Simulation summary

- Sm2Hg2W3O12(SeO4) (P1): HSE06 (remark: 4f levels left out) calculated energy gap 3.85 eV
- NaCd2InS4 (I-42m): HSE06 calculated energy gap 2.52 eV
- NaLiTlBi (P4/nmm): r2SCAN (remark: without spin-orbit coupling) calculated energy gap 0.45 eV
- SbTe3 (Im-3m): r2SCAN+rVV10 calculated energy gap 0.00 eV
- Tl4WO5 (I4): HSE06 calculated energy gap 2.53 eV
- Mo5B6 (Cmmm): r2SCAN calculated energy gap 0.00 eV
- Al3B4 (Immm): r2SCAN calculated energy gap 0.00 eV
- Ag2InAlTe4 (Pmn21): HSE06 calculated energy gap 1.09 eV
- vanadium oxyphosphate (P4/nmm): r2SCAN calculated energy gap 1.76 eV
- La2Ti4O11 (R-3c): HSE06 calculated energy gap 3.74 eV
- In2Te3 (P63mc): HSE06 calculated energy gap 0.00 eV; vs experimental value: In2Te3 (α, F-43m): band gap = 1.1 eV (298 K)
- HfVO3 (R3c): HSE06 calculated energy gap 3.31 eV
- ScZrN (P-6m2): r2SCAN+rVV10 calculated energy gap 0.00 eV
- GaN (R3m): DD-r2SCANH with spin-orbit coupling calculated energy gap 3.56 eV; vs experimental value: GaN (wurtzite): band gap = 3.5 eV (direct, T up to about 10 K)
- Mg4Si6O6N6Te (P-43m): HSE06 calculated energy gap 4.43 eV
- Sc4TiO8 (Cm): DD-r2SCANH calculated energy gap 5.88 eV